DFT-r2SCAN gives Sr3Hg2P4 (space group C2/m) (+1% biaxial strain in the (010) plane) a longest distance from P to its first shell of neighbours of 3.198 Å and a strain normal to the (010) plane of -0.597 %.
DFT-HSE06 predicts that Ga6AlPSb6 (space group Imm2) has a longest distance from P to its first shell of neighbours of 2.484 Å.
DFT-r2SCAN gives Al6Ga2N6AsP (space group Cm) ([100] axis strained uniaxially by +2%) a longest distance from P to its first shell of neighbours of 2.300 Å and a mean transverse strain of -0.398 %.
DFT-HSE06 gives GaAl3P2Sb2 (space group Amm2) (-1% uniaxial strain along [001]) a longest distance from P to its first shell of neighbours of 2.435 Å and a mean transverse strain of 0.319 %.